DFT results

Formula, Space group, Functional, Magnetic moment per atom [μB per atom]
BaGdCuFeO5, P4mm, r²SCAN+U, 0.00